First-principles data

1. slab model of the monoclinic Hf0.5Zr0.5O2 (001) surface (P21/c, free-standing, 6 cation layers), Hf and Zr in alternate planes, 2×1 cell, bare, doped with 1 N for O and 1 F for O per 53 Å² cell, dopants in the middle layers: r²SCAN on r²SCAN+rVV10 geometries (remark: not checked against measurements; its sign can depend on which middle layer the dopants took) change on doping in the vacuum-level step (face with the higher vacuum level before doping minus face with the lower vacuum level before doping) 0.42 eV
2. unsupported 6-cation-layer (001) slab cleaved from ferroelectric o-ZrO2 (Pca21), polar axis c, 1×2 cell, with 2 × (OH⁻ added on the positive face and H⁺ added on the negative face), doped with 1 Ta for Zr and 1 N for O per 53 Å² cell, dopants in the outermost cation layer at the polarization's negative face: r²SCAN+rVV10 (remark: not checked against measurements; sensitive to the arrangement of H) change on doping in the vacuum-level step (polarization's positive face minus polarization's negative face) -1.14 eV
3. free-standing wz-ZnO(0001) (bulk space group P6_3mc, thickness of 7 cation layers), 2×2 cell, with 2 × (OH⁻ added on the positive face and H⁺ added on the negative face), doped with 1 Ca for Zn per 36 Å² cell, dopants in the outermost cation layer at the polarization's positive face: r²SCAN+rVV10 (remark: not checked against measurements; sensitive to the arrangement of H) change on doping in the vacuum-level step (polarization's positive face minus polarization's negative face) 0.41 eV
4. unsupported 6-cation-layer (001) slab cleaved from ferroelectric o-ZrO2 (Pca21), polar axis c, 1×2 cell, with 2 × (OH⁻ added on the positive face and H⁺ added on the negative face), doped with 2 Sm for Zr and 1 O vacancy per 53 Å² cell, dopants in the outermost cation layer at the polarization's negative face: r²SCAN on r²SCAN+rVV10 geometries (remark: not checked against measurements; sensitive to the arrangement of H) change on doping in the vacuum-level step (polarization's positive face minus polarization's negative face) -0.07 eV
5. freestanding (101)-oriented tetragonal HfO2 (P42/nmc) thin film with a thickness of 6 cation layers, indexed on a 3.6 × 3.6 × 5.2 Å cell, with 2 H2O taken up on each face, doped with 2 Al for Hf and 1 O vacancy per 45 Å² cell, dopants in the outermost cation layer at the face with the lower vacuum level before doping: PBEsol on r²SCAN+rVV10 geometries (remark: not checked against measurements; includes the doped film's leaving its phase; sensitive to the arrangement of H) change on doping in the vacuum-level step (face with the higher vacuum level before doping minus face with the lower vacuum level before doping) 1.71 eV
6. unsupported 6-cation-layer (001) slab cleaved from ferroelectric o-HfO2 (Pca21), polar axis c, 1×2 cell, with 2 × (OH⁻ added on the positive face and H⁺ added on the negative face), doped with 1 Ca for Hf and 1 O vacancy per 52 Å² cell, dopants in the outermost cation layer at the polarization's negative face: r²SCAN on r²SCAN+rVV10 geometries (remark: not checked against measurements; sensitive to the arrangement of H) change on doping in the vacuum-level step (polarization's positive face minus polarization's negative face) -0.95 eV
7. unsupported 6-cation-layer (111) slab cleaved from ferroelectric o-ZrO2 (Pca21), polar axis c, with 1 × (OH⁻ added on the positive face and H⁺ added on the negative face), doped with 1 Sr for Zr and 1 O vacancy per 46 Å² cell, dopants in the middle layers: r²SCAN on r²SCAN+rVV10 geometries (remark: not checked against measurements; the doped film is only metastable; sensitive to the arrangement of H; its sign can depend on which middle layer the dopants took) change on doping in the vacuum-level step (polarization's positive face minus polarization's negative face) 0.12 eV
8. a free-standing (001) film of 6 cation layers cut from polar orthorhombic (Pca21) Hf0.5Zr0.5O2, polar axis c, Hf and Zr in alternate planes, 1×2 cell, with 2 × (OH⁻ added on the positive face and H⁺ added on the negative face), doped with 1 Y for Hf and 1 interstitial H per 53 Å² cell, dopants in the middle layers: r²SCAN on r²SCAN+rVV10 geometries (remark: not checked against measurements; sensitive to the arrangement of H; its sign can depend on which middle layer the dopants took) change on doping in the vacuum-level step (polarization's positive face minus polarization's negative face) 0.20 eV